We ran r²SCAN on Mn3B4 (Immm, No. 71) and found that its lead of the lowest order, collinear or not, over parallel spins is 0.0 meV per magnetic atom. We ran GGA-PBEsol on the (110) BiCu2O4 surface (I41/a, No. 88) and found that its work function is 5.08 eV.